Simulation summary

At the RPBE ΔSCF on r²SCAN+rVV10 geometries level, a surface Ta atom (bonded to 10 Ta, and to C of the adsorbate; level with the adsorbate-free surface's top heavy atom) beside reacted Pt(MeCp)Me3 (split into C8H13Pt (on Ta) and CH3 (on Ta)) on clean (110) surface of tantalum (at a coverage of 0.81/nm²) (remark: its lab check passed, but had no case like this; other products may be lower) shows a BE(Ta 4f7/2) relative to the Fermi edge with single-line experimental calibration of 21.86 eV and a ΔBE(Ta 4f7/2) vs. the substrate peak of 0.29 eV.
According to PBEsol on HSE06 geometries, Cr incorporated on the In sublattice (Cr_In) in cubic indium oxide (charge +2, spin 1/2, on the In site with 6 O at a mean 2.19 Å, about C2 symmetry, nucleus: In with 6 O at 2.12 to 2.32 Å, 3.35 Å from the atom with the most spin, mean of 2 alike) has a quadrupolar coupling constant C_Q of ¹¹⁵In of -92.1 MHz and a local spin population from Voronoi analysis of 0.007 electrons.
At the transition-state theory on r²SCAN+rVV10 level, the reaction O-H* + O-PO(OMe)2* → (O)2PO(OMe)* + MeOH (later ligand exchange; following O-H* + PO(OMe)3 → O-PO(OMe)2* + MeOH; the grafted P is bonded to one O of the surface) on OH-covered a-SiO2 with 4.1 OH sites per nm² (1.45 nm² supercell) (remark: this method missed its lab check on barriers; one patch of a glass that a learned potential made) shows a log10 of the barrier-crossing rate constant (k in s⁻¹) at 100 °C of -16.9, a log10 of the barrier-crossing rate constant (k in s⁻¹) at 200 °C of -11.0, a log10 of the barrier-crossing rate constant (k in s⁻¹) at 300 °C of -7.1 and a log10 of the barrier-crossing rate constant (k in s⁻¹) at 400 °C of -4.4.
According to r2SCAN, Mo incorporated on the Si sublattice (Mo_Si) in zirconium silicate (space group I41/amd) has a nearest-neighbor Mo-O distance (charge state +2) of 1.74 Å, a Mo off-site displacement, q = +2 of 0.00 Å, a nearest-neighbor Mo-O distance (charge state +1) of 1.79 Å, a Mo off-site displacement, q = +1 of 0.00 Å, a nearest-neighbor Mo-O distance (charge state 0) of 1.85 Å and a Mo off-site displacement, q = 0 of 0.00 Å.
At the r2SCAN level, an O atom (bonded to 3 Ga; 3.71 Å from the defect) at interstitial H (charge -1; as a hydroxyl; nearest metals Ga at 2.6 Å, Ga at 2.6 Å, In at 2.6 Å, Ga at 2.6 Å and In at 2.7 Å) in amorphous multicomponent oxide with In, Ga and Zn cations in a mole ratio of 3:2:1 (remark: not checked against measurements; a learned potential made the glass; it may ionize in a larger cell; metals trap two of the electrons, and in HSE06 such forms are almost never as stable as charge +1; without the cell's charged background, about 0.2 eV higher per unit of positive charge; with the core hole its sign may differ) shows an initial-state chemical shift of the O 1s binding energy from its mean in the defect-free film of 0.42 eV and an initial-state ΔBE(O 1s) vs. the same atom without the defect of 0.07 eV.
According to RPBE//rev-vdW-DF2, CF3C(O)CHC(CF)O* → CF2C(O)CHC(CF)O* + F* on η2-CuAl(001) (Al/Cu-terminated, axis convention b < c < a) has an E_TS − E_IS, with the adsorbed reactant as initial state of 0.40 eV.
According to ωB97M-V/C-PCM//B3LYP-D4, the wet-etch step in which aqueous HF breaks the Sn-O bond of Sn(OH)3-OZn(OH)(H2O)2 (cluster model of an IGZO- or ITO-type oxide of In, Ga, Zn or Sn) (+3 explicit H₂O, c(etchant) = 1 mol/L, metal first coordinates the entering group, alternative to the most favorable path found) (remark: this method missed its lab check; the metal has fewer neighbors than in many solids, so may react far more easily than its film; the metal may hold too few waters; ωB97M-V's barriers on metals are below measured ones; forms with a further bridge, which can be much lower, were left out) has an effective activation Gibbs energy at 25 °C (maximum rise above the lowest preceding minimum, reactants included) of 65.2 kJ/mol.
At the DLPNO-CCSD(T)/CBS//B3LYP-D4 plus ωB97M-V/SMD solvation level, the wet chemical oxidation of the Si-Si bond in silicon (cluster model SiH(SiH3)2-SiH3) by aqueous HO2⁻ (1 mol L⁻¹ etchant, stepwise oxidation mechanism, no extra explicit waters) (remark: this method missed its lab check; with so few waters the barrier may be far off) shows an effective activation Gibbs energy at 25 °C (maximum rise above the lowest preceding minimum, reactants included) of 25.5 kJ/mol and a log10(k_Eyring/s⁻¹) per bond at 25 °C with 1 mol/L etchant of 8.3.
At the binary-encounter-Bethe (BEB) theory on G0W0 levels//ωB97X-D3(BJ) level, gaseous AsS (name: arsenic monosulfide) (remark: not checked against measurements) shows a total electron impact ionisation cross-section at 50 eV of 8.25 Å², a total electron impact ionisation cross-section at 70 eV of 8.10 Å², a total electron impact ionisation cross-section at 100 eV of 7.39 Å², a total electron impact ionisation cross-section at 200 eV of 5.34 Å², a total electron impact ionisation cross-section at 500 eV of 2.92 Å² and a total electron impact ionisation cross-section at 1000 eV of 1.71 Å².
According to rev-vdW-DF2, N adatom on the Mo(321) surface with an initial NH areal density of 14.4 nm⁻² (surface cell area 1.11 nm²) (remark: the layer rearranges into a higher form than its reference, and a lower one may exist; the search may have missed a lower arrangement of the layer) has a net charge of the adsorbed species by Bader analysis of -1.23 e, an adsorption-induced work function change of 0.00 eV and a harmonic ν_max of the adsorbate of 590 cm^-1.
According to r2SCAN, Re incorporated on the Ga sublattice (Re_Ga) in GaAl3P4 (space group P-43m) (alloy with ordered site occupancies) has a nearest-neighbor Re-P distance (charge state -1) of 2.33 Å and a Re off-site displacement, q = -1 of 0.07 Å.
At the HSE06 level, Re incorporated on the Zr sublattice (Re_Zr) in HZO (space group Cmmm) shows an emission FWHM at 300 K for electron capture in charge state +1 of 0.75 eV.
At the rev-vdW-DF2 level, the reaction cyclo[C(CHCH3)CHCHCHCH]* + O* → cyclo[C(CHCH2)CHCHCHCH]* + OH* on Rh(100) (remark: this method missed its lab check; a lower path, on which other bonds change too, may exist) shows an E_a relative to separately adsorbed reactants of 0.98 eV.
At the HSE06 ΔSCF on r²SCAN+rVV10 geometries level, a surface Hf atom (bonded to 5 O and N, and to F of the adsorbate; 1.1 Å below the adsorbate-free surface's top heavy atom; one of 2 alike) beside reacted hexafluorobutadiene (split into C4F5 (on O) and F (on Hf)) on aminated monoclinic HfO2(001), with 3.8 bridging NH2 and 3.8 bridging OH per nm² (coverage 0.95 per nm²) (remark: its lab check passed, but had no case like this; the surface is metastable, as it has a lower form; its calibration, in a metal, may not carry over; other products may be lower; less sure for a transition metal in a compound) shows a Hf 4f7/2 core ionization energy (relative to the vacuum level of the surface with no adsorbate, calibrated using one experimental peak) of 20.59 eV.
At the r2SCAN level, boundary diffusion of W in hcp Ru along the (10-13)[1-210] symmetric tilt boundary (remark: this method missed its lab check) shows an energy change on segregation from the lowest-energy site in bulk Ru (negative if energetically favourable) of -0.28 eV.
According to HISS, near-interfacial C_i defect in an a-Al2O3/a-InGaZn4O7 stack (3.5 Å into the amorphous InGaZn4O7 from interface 2, bonded to 3 O at charge +4, bonded to 1 In + 2 O at charge +2) (remark: one site in one model; includes a wider rearrangement of the stack; not converged with the cell's size; the same calculation in HSE06 missed its lab check) has a defect level (+4/+2) above E_V of a-InGaZn4O7 of 2.35 eV.
According to LC-ωPBE-D3(BJ)/SMD//B3LYP-D4, the aqueous cleavage of the Si-H bond of SiH(CH3)2-H (a cluster model of hydrogen-rich SiC or SiCO) by F⁻ (associative attack at 1 molar etchant, with 3 more water molecules included explicitly) (remark: this method missed its lab check; in ωB97M-V/SMD it lies below a neighboring minimum, so is no barrier from that side) has a G(TS2) − G(separated reactants) for the Si–H bond-breaking step at 25 °C of 98.7 kJ/mol.
According to r²SCAN ΔSCF on r²SCAN+rVV10 geometries, a Zr atom (bonded to 4 Cl, and to F of the surface) of intact adsorbed ZrCl4 on β-Si3N4 (0001) covered by 6.0 F and 6.0 NH per square nanometre (at a coverage of 0.67/nm²) (remark: not checked against measurements; less sure, as electrons probably drifted into a level that the hole pulls down; less sure for a transition metal in a compound) has a XPS chemical shift of Zr 3d5/2 vs. Zr bonded to 4 Cl in ZrCl4(g) of -1.11 eV and a Zr 3d5/2 final-state shift (screening part only) vs. Zr bonded to 4 Cl in ZrCl4(g) of -0.88 eV.
According to r²SCAN on HSE06 geometries, Sr on Zr's site next to Ta on Zr's site in monoclinic ZrO2 (space group P21/c) (charge -2, spin 1/2, about C1 symmetry, nucleus: Zr with 7 O at 1.99 to 2.32 Å, 3.92 Å from the atom with the most spin) (remark: hardly checked against measurements for such a metal; the isotropic part lacks core polarization; in a test radical the isotropic part was over 25% off the all-electron value) has an axial hyperfine parameter b of ⁹¹Zr (defined by A∥ = a + 2b) of 1.45 MHz.
According to r2SCAN, an O atom (bonded to 3 In; 3.54 Å from the defect) at interstitial H (charge -1; as H on metal; nearest metals In at 2.0 Å, In at 2.1 Å, In at 2.1 Å, In at 2.4 Å and In at 4.0 Å) in amorphous In-Ga oxide (In:Ga = 3:1) (remark: such values missed their lab check; a learned potential made the glass; usually not the lowest form at this charge) has a ¹⁷O quadrupolar coupling constant C_Q of 4.36 MHz and an EFG tensor asymmetry of 0.06.
At the r2SCAN level, an extra Cl atom in amorphous W2C (in one cell, at the highest saddle of the easiest endless path, with nearby atoms W 2.26, W 2.32, W 2.36, W 2.43, C 2.58 Å away) (remark: a learned potential made the glass; no mode is imaginary here, as the unstable one also moves the host) shows a Cl vibrational frequency (frozen host, lowest of three modes) of 271 cm^-1, a partial-Hessian vibrational frequency (only the Cl atom displaced, middle of three modes) of 356 cm^-1 and a chlorine vibrational wavenumber in the fixed host (highest of three modes) of 465 cm^-1.
According to optB86b-vdW on r²SCAN geometries, Ir migration by the interstitial mechanism in Ta2C (space group P-3m1) (remark: not checked against measurements) has a migration barrier within the (001) plane of 3.46 eV, an upper bound on the migration barrier for three-dimensional diffusion of 3.77 eV and a highest saddle-point energy along the Ir diffusion path relative to bulk Ir of 8.56 eV.
According to HSE06 on r²SCAN geometries, substitutional Mg on the Si site at the C core of the Lomer edge dislocation in silicon carbide (space group F-43m) (Burgers vector 1/2⟨110⟩, line along ⟨110⟩, glide plane (001), core structure: 5/7 ring, one defect per 12.3 Å of line) (remark: the same calculation in r2SCAN missed its lab check in Si; the crystal between the cell's cores is strongly sheared) has a dislocation binding energy for a Fermi level 0.34 eV above the valence band maximum, positive if attractive of 1.86 eV and a dislocation binding energy for a Fermi level 2.18 eV above the valence band maximum, positive if attractive of 2.58 eV.
At the HISS level, an extra hydrogen atom in an interstitial position near the SiO2/SiC(11-20) boundary (4H polytype) (6.8 Å into 4H-SiC from interface 1, bonded to 1 C + 1 Si at charge +1 and to 4 Si at charge -1) (remark: one site in one model; its depth differs with its charge; the same calculation in HSE06 missed its lab check) shows a +1/-1 trap level above the valence band edge of 4H-SiC of 2.17 eV.